First-principles data

| compound | space group | system | method | result |
|---|---|---|---|---|
| VNi | P21/m | uniaxially strained by +1.6% along [010], zero transverse strain | r²SCAN+rVV10 | N(E) within ~0.2 eV of E_F 1.175 states/eV per atom; mean Fermi velocity ⟨v_F⟩ 2.556 10⁵ m/s; strain energy E_s 3.703 meV atom⁻¹; σ (uniaxial, tension positive) 6.170 GPa |
| Ti3Sn | Pm-3m | uniaxial strain ∥ [111]: +0.5% | DFT (PBEsol) | N(E) within ~0.2 eV of E_F 1.460 states/eV per atom; strain energy E_s 0.307 meV atom⁻¹; σ (uniaxial, tension positive) 1.101 GPa |
| TaNbTi2C3 | R3m | cell parameters taken from TaNbW2C3 | WC | N(E) within ~0.2 eV of E_F 0.480 states/eV per atom |
| Lu2WMo | P4mm | - | DFT (PBEsol) | N(E) within ~0.2 eV of E_F 0.813 states/eV per atom; mean Fermi velocity ⟨v_F⟩ 3.603 10⁵ m/s; G_H 54.52 GPa; Young's modulus (Voigt–Reuss–Hill average) 137.0 GPa; elastic stiffness constant C11 233.2 GPa; elastic stiffness constant C12 47.35 GPa |